First-principles data

(3-dimethylaminopropyl)dimethylindium adsorbed on hydroxylated bixbyite In2O3(111), with 3.4 bridging OH per nm², non-dissociative adsorption, θ = 0.56 nm⁻²; rev-vdW-DF2//r²SCAN+rVV10 (remark: not checked against measurements; partly dissociated, with a bond stretched by over 18%; electrons probably enter the slab's conduction band, so it's sensitive to the cell and method; a bond of the surface opens); adsorption energy (negative if bound) -1.56 eV
amorphous Si2N2O with 1.7 NH2, 3.4 OH and 3.4 NH per nm², etch step (*NH)(*O)SiF2 + HF(g) + H2O(g) → (*NH)SiF3 + *OH + H2O(g) (HF breaking the Si-O back bond, with H2O as the proton's relay; once the site has reacted with 1 HF), at the Si that starts bonded to F at 1.58, F at 1.60, O at 1.62 and N at 1.68 Å, whose 1.62 Å bond breaks, 1.18 nm² cell; r²SCAN+rVV10 (remark: its edge-sharing tetrahedra may be unusually reactive; one patch of a glass that a learned potential made; one site of one small amorphous model; the surface is metastable, as it has a lower form); zero-point correction to the reaction energy (from the separated reactants to the separated products) 0.09 eV